When InGa2AlSb2As2 [Cm] (at 2 GPa) is calculated with DFT (PBE), the unit-cell parameter a is 14.12 Å, the lattice constant b is 4.260 Å, the cell parameter along the c axis is 7.357 Å, the theoretical density is 5.138 g/cm3, the mean nearest-neighbor separation is 2.535 Å and the minimum distance from Sb to its nearest neighbors is 2.629 Å.